Computed values

Calculations on the reaction Ru(Me-amd)(CO)* → Ru(Me-amd)* + CO* on Ru(10-15) (Me-amd: N,N'-dimethylacetamidinate) with harmonic transition-state theory on rev-vdW-DF2 (remark: this method missed its lab check on barriers) yield a log10 of the forward rate constant in s⁻¹ (200 °C) of 11.4, a log10 of the forward rate constant in s⁻¹ (300 °C) of 11.6, a log10 of the forward rate constant in s⁻¹ (400 °C) of 11.8 and a log10 of the backward rate constant in s⁻¹ (300 °C, per site at unit coverages) of 10.5. Calculations on the surface reaction NH3(ads) + I(ads) → NH2(ads) + HI(ads) on Cu(111) with harmonic transition-state theory on r2SCAN+rVV10//rev-vdW-DF2 (remark: the same calculation in rev-vdW-DF2 missed its lab check on barriers; only an estimate, as no saddle converged) yield a log10 of the forward rate constant in s⁻¹ (200 °C, per site at unit coverages) of -10.5, a log10 of the forward rate constant in s⁻¹ (300 °C, per site at unit coverages) of -6.4, a log10 of the forward rate constant in s⁻¹ (400 °C, per site at unit coverages) of -3.6 and a log10 of the backward rate constant in s⁻¹ (300 °C, per site at unit coverages) of 12.3.